{"formula": "HfIr3", "sg": "Pm-3m", "case": "neutral Hf vacancy, 32-atom cell", "xc": "DFT-PBE", "density of states within about 0.4 eV of the Fermi level [states/eV per atom]": 0.874}
{"formula": "CdLi₂Pb", "sg": "Fm-3m, cubic", "case": "substitutional Au on the Cd site, 1 in 8", "xc": "PBE+D3(BJ)", "remark": "doubtful", "density of states within about 0.4 eV of the Fermi level [states/eV per atom]": 0.283}
{"formula": "MgZn", "sg": "P6₃/mmc, hexagonal", "xc": "DFT-PBEsol", "remark": "doubtful", "density of states within about 0.4 eV of the Fermi level [states/eV per atom]": 0.309}
{"formula": "tetragonal OSn", "case": "under -0.75% of biaxial strain in the (001) plane", "xc": "optB88-vdW", "density of states within about 0.4 eV of the Fermi level [states/eV per atom]": 0.038}